First-principles data

Formula, Space group, Method, Result
Ga6Ba5O14, #36, r²SCAN, average Bader charge of Ba 1.59 e; average Bader charge of Ga 1.89 e; average Bader charge of O -1.38 e
Ag3Ni5, #65, r²SCAN, average Bader charge of Ni 0.07 e; average Bader charge of Ag -0.11 e
MgZnO2, P3m1, r²SCAN, average Bader charge of Mg 1.73 e; average Bader charge of Zn 1.26 e; average Bader charge of O -1.50 e
NbC2H6SeCl5, Cmc21, r²SCAN+rVV10, average Bader charge of Nb 2.38 e; average Bader charge of C -0.24 e; average Bader charge of H 0.08 e; average Bader charge of Se 0.20 e; average Bader charge of Cl -0.52 e
BiY5S4, #12, r²SCAN, average Bader charge of Y 1.71 e; average Bader charge of Bi -1.70 e; average Bader charge of S -1.72 e
Sn3AuNb12, #47, r²SCAN, average Bader charge of Nb 0.39 e; average Bader charge of Au -1.74 e; average Bader charge of Sn -0.98 e
V2Pt9In, P4/mmm, r²SCAN, average Bader charge of V 1.44 e; average Bader charge of Pt -0.44 e; average Bader charge of In 1.09 e
NiSe2O5, #15, r²SCAN+U+rVV10, average Bader charge of Ni 1.41 e; average Bader charge of Se 2.09 e; average Bader charge of O -1.12 e
C10H8Cl2MnN2, Pban, r²SCAN+rVV10, average Bader charge of N -1.35 e; average Bader charge of H 0.10 e; average Bader charge of Mn 1.45 e; average Bader charge of C 0.20 e; average Bader charge of Cl -0.75 e
Zr5In3Ga, P63/mcm, r²SCAN, average Bader charge of Zr 1.10 e; average Bader charge of In -1.40 e; average Bader charge of Ga -1.29 e
La2Au3Sn6, I4mm, r²SCAN, average Bader charge of La 1.53 e; average Bader charge of Au -1.00 e; average Bader charge of Sn -0.01 e
NaAgSbBr6, P312, r²SCAN+rVV10, average Bader charge of Na 0.88 e; average Bader charge of Ag 0.55 e; average Bader charge of Sb 1.59 e; average Bader charge of Br -0.50 e